DFT results

[r2SCAN] Mn3As (space group P2_1/m), substitutional Al impurity at the As site, 1 out of 8 (remark: doubtful): lattice parameter along the a axis = 3.767 Å, lattice parameter b = 3.766 Å, c-axis length = 8.484 Å, ⟨d⟩ from the doped site to its 9 NNs = 2.614 Å, ΔV/V (per-atom volumes) = -0.745 %
[PBEsol] La8As3P3N (space group R-3m), substitutional S impurity at the P site, 1 out of 6: density of electronic states g(E) within roughly 0.4 eV on either side of the Fermi level = 0.589 states/eV per atom
[PBEsol] HfTiNbSn (space group P4mm): density of electronic states g(E) within roughly 0.2 eV on either side of the Fermi level = 0.697 states/eV per atom, average Fermi velocity = 3.772 10⁵ m/s, shear modulus (VRH average) = 53.58 GPa, E_Hill = 141.1 GPa, C11 = 173.6 GPa, C12 = 115.0 GPa
[r2SCAN] tetragonal TlS (space group I4/mcm): calculated largest gap near EF = 0.836 eV, calculated ε(lowest unoccupied) − ε(highest occupied) = 0.836 eV [expt.: band gap = 0.9 eV]
[EAM (force field)] Fe4Ni5 (space group I4/mmm) (remark: without LO-TO splitting): highest-frequency Γ mode without LO–TO splitting = 405 1/cm
[PBEsol] TaIrAl (space group P-62m): K0 = 235 GPa
[HISS] Sr2Cu4AsSb3 (space group P-4m2): density of electronic states g(E) within roughly 0.4 eV on either side of the Fermi level = 0.238 states/eV per atom
[r2SCAN] (11-20) NaAgCdSe2 surface (space group P3m1), 6.5 Å thick film (remark: doubtful: it includes the strain energy of another functional's geometry): surface energy per unit area = 0.40 J/m²